{"formula": "MgZnO2 (Pmc21) with 12.5% of the Zn sites occupied by Sn (2.6×10²¹ cm⁻³)", "case": "ordered alloy, neutral dopants in a periodic supercell, undoped r2SCAN lattice parameters, without SOC", "xc": "HSE06 on r2SCAN geometries", "remark": "not checked against measurements; the host is distorted throughout the cell", "calculated centre of gravity of the lowest impurity band in the gap above the valence-band edge [eV]": 0.11, "calculated bottom of the lowest-lying impurity band within the bandgap, relative to the VBM [eV]": 0.01, "calculated top of the lowest impurity-state band in the gap above the valence band maximum [eV]": 0.16, "filling of the first impurity band in the gap [%]": 100, "percentage of the lowest impurity band in the gap residing on Sn [%]": 5, "tin-neighbour weight of the lowest impurity band in the gap [%]": 22}
{"formula": "1.3×10²¹ cm⁻³ Zn-doped SiC (polytype 4H, P63mc, C-site dopant fraction 2.78%)", "case": "periodic neutral impurity centers of 3m symmetry, hexagonal site with a first shell of 4 Si, pristine r2SCAN lattice vectors, non-SOC calculation", "xc": "DFT (r2SCAN)", "remark": "not checked against measurements; another form is close in energy, and other methods may prefer it", "calculated centre of gravity of the lowest impurity band in the gap above the valence-band edge [eV]": 1.22, "calculated bottom of the lowest-lying impurity band within the bandgap, relative to the VBM [eV]": 1.05, "calculated top of the lowest impurity-state band in the gap above the valence band maximum [eV]": 1.30, "filling of the first impurity band in the gap [%]": 100, "percentage of the lowest impurity band in the gap residing on Zn [%]": 29, "zinc-neighbour weight of the lowest impurity band in the gap [%]": 31}